* tetragonal V$_{3}$S$_{2}$ in I4/mmm, no. 139: DFT-LDA average DOS within approximately ±0.2 eV of the Fermi level 0.700 states/eV per atom
* orthorhombic K$_{2}$ZnO$_{2}$ in Ibam, no. 72: r²SCAN lattice constant a 5.952 Å, b-axis length 10.44 Å, c-axis lattice parameter 5.373 Å, D$_{calc}$ 3.494 g/cm^3, nearest-neighbor distance averaged over all atoms 2.261 Å; vs expt.: density = 3.36 g/cm³ (orthorhombic)
* rhombohedral Mg$_{2}$Pb$_{3}$S$_{5}$ in R$\bar{3}$m, no. 166: r2SCAN+rVV10 theoretical E$_{g}$ 0.44 eV
* triclinic Mo$_{3}$WO$_{12}$ in P1, no. 1, +1.5% (001) biaxial strain: GGA-PBEsol (remark: without LO-TO splitting) ω$_{max}$(Γ) 1025 cm^-1
* trigonal Mo$_{4}$CuAl$_{3}$ in P3m1, no. 156: HSE theoretical E$_{g}$ 0.00 eV
* orthorhombic ScAgSnS$_{3}$ in Cmc2$_{1}$, no. 36: r2SCAN+rVV10 hole eff. mass (directional harmonic avg.) 0.692 m_e
* tetragonal Li$_{2}$AgPO$_{4}$ in I$\bar{4}$2m, no. 121: v2-sregTM m$_{e}$* 0.47 m_e
* rhombohedral Ga$_{2}$Sb$_{2}$S$_{3}$Te$_{3}$ in R$\bar{3}$m, no. 166: HSE06+D3(BJ) enthalpy of formation -0.32 eV/atom